Simulation summary

At the GGA-PBEsol level, Hf5In4Al (space group P4/mmm) shows an atomic volume of 20.3 Å³/atom.